| Crystal | Space group | System | Method | Remark | net magnetization [Bohr magnetons per atom] | experiment |
|---|---|---|---|---|---|---|
| MnZn | Pm-3m | on the lattice of AgZn | PW91 | - | 1.78 | - |
| face-centered cubic nickel | - | - | DFT (PBE) | - | 0.63 | saturation moment per atom = 0.61 μB (fcc, 0 K) |
| EuOs4Sb12 | Im-3 | - | r2SCAN meta-GGA | - | 0.33 | saturation moment per atom = 0.353 μB (filled skutterudite, single crystal, printed per Eu) |
| Fe9Ga2Al | I4/mmm | - | DFT (PBE) | - | 1.58 | - |
| VWS₄ | P6̄m2 | +3% shear deformation between [0001] and [112̄0] | DFT (PBEsol) | - | 0.07 | - |
| ordered Zr₀.₅Ti₀.₅Br₁.₅Cl₁.₅ | P31m | +1% (0001) biaxial strain | DFT (PBE) | - | 0.04 | - |
| Ni₂Sc₂N₃Br₃ | P6̄m2 | - | DFT (PBE) | - | 0.24 | - |
| YVO3 | Pnma | - | DFT (PBE) | - | 0.40 | - |
| Heusler SnNiRh₂ | - | - | DFT (PBEsol) | - | 0.24 | saturation moment per atom = 0.15 μB (L2_1 Heusler, 4.2 K, in 66 kOe field) |
| Mn₃NiN (manganese nickel nitride) | P4/mmm | +0.5% uniaxial strain parallel to [110] | DFT (PBEsol) | - | 0.91 | - |
| TiNiPr₂O₆ | Fm3̄m | pressurized to 4 GPa | DFT (PBEsol) | - | 0.44 | - |
| CuCoAl2 | P4/mmm | on the lattice of TiCoAl2 | DFT (PBE) | doubtful | 0.06 | - |
| NbTiO₄ | I4̄m2 | - | DFT-LDA | - | 0.00 | - |
| VAlTe₄ | - | isolated sheet, in-plane ε_xx = ε_yy = -0.8% | DFT (PBEsol) | - | 0.17 | - |
| NiLaMg₄ | P6̄2m | - | DFT (PBE) | - | 0.00 | - |
| CuCo | P3m1 | +1.5% (0001) biaxial strain | r2SCAN meta-GGA | - | 0.90 | - |